| compound | symmetry | system | functional | remark | result |
|---|---|---|---|---|---|
| Li₂CaSi | F-43m | - | WC | doubtful: the gap is so narrow that the bands may be inverted | effective mass of electrons 0.35 m₀ |
| ZnSiPBi | I2₁2₁2₁ | - | r2SCAN | doubtful: the gap is so narrow that the bands may be inverted | effective mass of electrons 0.05 m₀ |
| SrCa₅P₃At₃ | Cm | pressure: 1.5 GPa | optPBE-vdW | - | mean atomic volume 31 Å3/atom |
| Co3PtSi8 | Pm-3m | - | PET-OMat-S (machine-learned potential) | - | formation energy per atom -0.5 eV/atom |
| NbRh2Al3 | P4/mmm | -1% biaxial strain in the (001) plane | HSE06 | - | mean density of states in a window of roughly ±0.2 eV centred on EF 0.319 states/eV per atom; strain energy 2.647 meV per atom; ⟨σ∥⟩ (tension positive) -2.830 GPa |
| ScCu₄Cd | F-43m | under biaxial strain of +1.2% in the (110) plane | r2SCAN+SOC | - | mean atomic volume 14 Å3/atom |
| Sr2PtPd3 | R-3m | -1.6% biaxial strain in the (10-10) plane | HSE06 | - | theoretical energy gap 0.0 eV |
| Ta2Se | P4/nmm | - | r2SCAN+D3(BJ) | - | lowest zone-center optical phonon frequency (negative if imaginary) 43.93 cm-1 |
| Sc₂GeSe₄ | R-3m | - | rVV10 | - | mean atomic volume 26 Å3/atom |
| Ag₂CdGeCl₆ | R3 | - | r2SCAN | - | mean atomic volume 24 Å3/atom |
| La₃AsO₆ | R-3 | - | PBEsol | - | elastic modulus C33 132.9 GPa; elastic modulus C44 36.10 GPa; ω_max(Γ) of the simulation cell 486.3 cm-1; Voigt-Reuss-Hill Poisson ratio ν_VRH 0.358; longitudinal sound velocity vl (polycrystalline) 5.408 km/s; transverse wave speed cT in a polycrystalline solid 2.545 km/s |
| CaZn₂P₂ | P-3m1 | uniaxial ε_[11-20] = +4.5%, ε⊥ = 0 | HSE06 | - | theoretical energy gap 1.1 eV |